Calculated properties

the gas-phase reaction Ru(PhEt)(chd) → Ru(chd) + PhEt, PhEt: ethylbenzene, chd: 1,3-cyclohexadiene by ωB97M-V//PBE0-D3(BJ) (remark: not checked against measurements; unsure, as CCSD(T) disagrees) → enthalpy of reaction at 298 K 306.7 kJ/mol
abstraction reaction SiHCl₃ + Cl → SiCl₃ + HCl in the gas phase by ωB97M-V//ωB97X-D3(BJ) → ΔH_rxn at 298 K -42.9 kJ/mol, reaction free energy ΔG at 100 °C and 1 bar -53.1 kJ/mol, reaction free energy ΔG at 200 °C and 1 bar -55.8 kJ/mol, reaction free energy ΔG at 300 °C and 1 bar -58.5 kJ/mol, reaction free energy ΔG at 400 °C and 1 bar -61.0 kJ/mol
exchange reaction MoOCl₄(g) + SiH(CH₃)₃(g) → MoH(O)Cl₃(g) + SiCl(CH₃)₃(g) by PW6B95-D3(BJ)//ωB97X-D3(BJ) (remark: not checked against measurements) → ΔH_rxn at 298 K -58.1 kJ/mol
gas-phase reaction MoH2Cp2 + Si(OH)(OSiH3)3 → MoH(OSi(OSiH3)3)Cp2 + H2, second reactant: a molecular model of a lone silanol; surface modeled: silica by PBE0-D3(BJ)//ωB97X-D3(BJ) (remark: not checked against measurements) → ΔH_rxn at 298 K -9.8 kJ/mol
gas-phase addition reaction of MoO₂I₂ with HCHO giving Mo(HCOO)(OH)I₂ by ωB97M-V//ωB97X-D3(BJ) (remark: not checked against measurements) → ΔH_rxn at 298 K -74.3 kJ/mol, reaction free energy ΔG at 100 °C and 1 bar -20.1 kJ/mol, reaction free energy ΔG at 200 °C and 1 bar -5.2 kJ/mol, reaction free energy ΔG at 300 °C and 1 bar 9.6 kJ/mol, reaction free energy ΔG at 400 °C and 1 bar 24.2 kJ/mol
the gas-phase reaction CH3CHO → CH3 + HCO by ωB97M-V//PBE0-D3(BJ) in PySCF → enthalpy of reaction at 298 K 356.3 kJ/mol
the gas-phase reaction SiH2I2 → SiI2 + H2 by ωB97M(2)//PBE0-D3(BJ) → enthalpy of reaction at 298 K 138.5 kJ/mol
gas-phase reaction WOF4 + SiH4 → W(O)HF3 + SiH3F by r2SCAN-D4//PBE0-D3(BJ) (remark: not checked against measurements) → enthalpy of reaction at 298 K 23.5 kJ/mol
gas-phase reaction Rh(EtCp)(cod) → Rh(CH3)(cod) + cyclo[C(CH2)CHCHCHCH], cod: 1,5-cyclooctadiene by PBE0-D3(BJ) (remark: not checked against measurements) → enthalpy of reaction at 298 K 322.0 kJ/mol, reaction entropy ΔS at T = 298 K and p = 1 bar 204 J/(mol K)
gas-phase addition reaction of WOF₄ with CH₃OH giving W(CH₃O)(OH)F₄ by CCSD(T)//ωB97X-D3(BJ) (remark: not checked against measurements) → ΔH_rxn at 298 K -38.5 kJ/mol
gas-phase reaction Y(MeCp)3 + H2O → Y(MeCp)2(OH) + MeCpH by CCSD(T)//PBE0-D3(BJ) (remark: not checked against measurements) → enthalpy of reaction at 298 K 18.8 kJ/mol
gas-phase reaction Ga(NEtMe)3 + NH3 → Ga(NH2)(NEtMe)2 + HNEtMe by r2SCAN-D4//PBE0-D3(BJ) (remark: not checked against measurements) → enthalpy of reaction at 298 K -4.3 kJ/mol
gas-phase reaction Al(C2H5)2(EtCp) → Al(EtCp) + CH3CH2CH2CH3 by ωB97M(2)//PBE0-D3(BJ) (remark: not checked against measurements) → enthalpy of reaction at 298 K 9.8 kJ/mol
the gas-phase reaction Sn(NEtMe)4 → Sn(NHMe)(NEtMe)3 + C2H4 by PBE0-D3(BJ) (remark: not checked against measurements) → enthalpy of reaction at 298 K 93.5 kJ/mol, reaction entropy ΔSr (298 K, 1 bar) 174 J/(mol K)
gas-phase conversion of Nb(CH₃)₃Cl₂ to Nb(SiH₃)(CH₃)₃Cl via silylation by SiH₄ with release of HCl by ωB97M-V//ωB97X-D3(BJ) (remark: not checked against measurements) → ΔH_rxn at 298 K 152.6 kJ/mol, reaction free energy ΔG at 100 °C and 1 bar 150.8 kJ/mol, reaction free energy ΔG at 200 °C and 1 bar 149.1 kJ/mol, reaction free energy ΔG at 300 °C and 1 bar 147.0 kJ/mol, reaction free energy ΔG at 400 °C and 1 bar 144.5 kJ/mol
gas-phase reaction SnH3(NH2) → SnH2 + NH3 by ωB97M(2)//PBE0-D3(BJ) (remark: not checked against measurements) → enthalpy of reaction at 298 K 69.9 kJ/mol